Computed values

formula, case, functional, remark, Ta-C separation at the saddle point for the dissociating bond [Å], "imaginary frequency of the transition state (magnitude, rigid slab) [1/cm]", Bader charge on the adsorbate in the transition state (net) [e], ZPE correction to the forward barrier [eV]
dissociation of adsorbed Ta(CH3)3Cl2 into adsorbed Ta(CH3)2Cl2 and CH3 on the Al-terminated Al3Ta(110) surface precovered with 17.2 aluminum atoms per nm², surface cell area 1.4 nm², rev-vdW-DF2, DFT didn't follow the whole path, 2.34, 338, -0.91, -0.06